Compound & Space group & System & Method & Remark & Conduction-band effective mass [m_e] \\
\hline
GaKSe$_2$ & No. 15 & - & r2SCAN & doubtful & 0.97 \\
Ag2SnTiS4 & Pmn21 & - & LDA & doubtful & 1.07 \\
Ga$_3$AlSb$_4$O$_{16}$ & No. 5 & - & PBEsol & - & 0.23 \\
HfS$_2$Cl$_2$ & No. 12 & - & r2SCAN+D3(BJ) & doubtful & 1.21 \\
InAl$_3$Ge$_4$O$_{14}$ & No. 166 & - & r2SCAN & - & 0.29 \\
Mg2CdHgSe4 & Cm & - & PBEsol & - & 0.07 \\
BiSr$_2$KO$_5$ & No. 71 & - & PBEsol & - & 0.55 \\
AcAt$_3$ & No. 176 & - & sX-LDA & - & 0.74 \\
RhLiRb$_2$H$_6$ & No. 164 & - & PBEsol & - & 1.03 \\
Cu$_2$SiS$_3$ & No. 36 & - & PBEsol & - & 0.54 \\
Cd$_2$KCsP$_2$ & No. 164 & - & HLE17 & - & 0.09 \\
Ga$_4$Se$_3$S & No. 12 & two-dimensional structure, 1 layer & rVV10 & - & 0.17 \\
Pd$_2$Ge$_2$S$_4$TeSe & No. 8 & - & r2SCAN+rVV10 & doubtful: two programs disagree under rev-vdW-DF2 & 0.37 \\
CsCdTlCl6 & P312 & - & PBEsol & - & 1.00 \\
InSn$_2$SbTe$_5$ & No. 36 & - & vdW-DF-C09 & doubtful & 0.20 \\
Mo$_3$W$_2$S$_6$Se$_4$ & No. 8 & - & HISS+SOC & doubtful & 0.59 \\